First-principles data

## Si19Te8 (space group No. 161)
the study of doping limits (r2SCAN, against HSE06's band edges) results
n-type Fermi-level pinning position below the conduction band edge: 0.542 eV

## Sr5Mo2N7 (space group P-1)
the study of doping limits (r2SCAN, against HSE06's band edges) results
n-type Fermi-level pinning position below the conduction band edge: -0.04 eV
p-type doping limit above the VBM: -0.39 eV
minimum of the electron and hole doping limits: -0.39 eV

## InGeSe (space group R-3m)
the study of doping limits (r2SCAN+rVV10, against HSE06's band edges) results
n-type Fermi-level pinning position below the conduction band edge: -0.64 eV
p-type doping limit above the VBM: -0.57 eV
minimum of the electron and hole doping limits: -0.64 eV

## ordered Mg0.6Hg0.4Se (space group No. 119)
the study of doping limits (r2SCAN+rVV10, against HSE06's band edges) results
n-type Fermi-level pinning position below the conduction band edge: -0.22 eV
p-type doping limit above the VBM: 0.15 eV